{"compound": "LiTlCa₂O₄", "space_group": "I4/mmm, tetragonal", "system": "against: TiO2", "method": "G0W0 from r²SCAN", "quasi-particle gap from single-shot GW [eV]": 1.91}
{"compound": "SmNb₃O₉(100) slab", "space_group": "Pna2₁, orthorhombic", "method": "r²SCAN", "E_surf [J m⁻²]": 1.18}
{"compound": "GdAgHg₆Cd₄Te₄Se₈", "space_group": "P1, triclinic", "method": "r²SCAN+rVV10", "mean atomic volume [Å3/atom]": 31.0}
{"compound": "Hf₂Ti₆WN₉", "space_group": "R3m, rhombohedral", "method": "r²SCAN", "bulk modulus [GPa]": 285}